| compound | symmetry | case | method | remark | result |
|---|---|---|---|---|---|
| AgInSe2 | R-3m | Ga_In defect, 1/7 substitution | r²SCAN | - | cell parameter a 3.940 Å; length of lattice vector c 19.87 Å; average distance from the impurity site to the 6 nearest atoms 2.658 Å; ΔV_atom/V_atom -1.382 % |
| TaW2Mo2Si10 | I4/mmm | Sn substituting for Si (next to 5 Si, 1 Ta and 4 W), 10% Sn | r²SCAN | - | cell parameter a 3.248 Å; length of lattice vector c 40.50 Å; average distance from the impurity site to the 10 nearest atoms 2.871 Å; ΔV_atom/V_atom 4.733 % |
| Ca2AgAl7 | P4mm | neutral Al vacancy (site 3 of 5), 40-atom cell | r²SCAN | - | average outward displacement of the defect's nearest neighbors -0.103 Å; max. displacement of host atoms 0.106 Å |
| B2C8CuN8 | C2/m | - | SevenNet-0+D3(BJ) (machine-learned potential) | - | average volume per atom 14.6 Å3/atom |
| ordered MgBr0.5I1.5 | Pm | 2D sheet, 2 ML | rVV10 | - | ionization potential 6.41 eV |
| CoCu3 | C2/m | (010) surface, 4.9 Å film | HISS | doubtful: it includes the strain energy of another functional's geometry | E_surf 1.23 J/m2 |
| powellite (CaMoO4) | - | Ni_Mo defect, 1/4 substitution | r²SCAN | - | ΔE_sub 10.38 eV |
| tetragonal MoO4Sr | - | - | vdW-DF-C09 | - | calculated largest eigenvalue gap in the neighborhood of the Fermi level 3.655 eV; calculated E_LUMO − E_HOMO 3.655 eV |
| La2Pd5Pt7Sb2 | Fmm2 | - | MS1 | doubtful: it includes the strain energy of another functional's geometry | heat of formation -0.53 eV atom⁻¹ |
| MnPtRhPd6 | Cm | - | HSE | not the ground state | average DOS within approximately ±0.4 eV of the Fermi level 0.470 states/eV per atom; degree of spin polarisation around EF -47.69 %; maximum local spin moment 4.371 Bohr magnetons |
| Cu2P2U(11-20) surface | P-3m1 | thickness t = 7.7 Å | GGA-PBEsol | - | work function φ 3.80 eV |
| Ge2Sn(100) surface | C2/m | 12.6 Å film with H-terminated surfaces | r²SCAN | - | ionization potential 4.41 eV |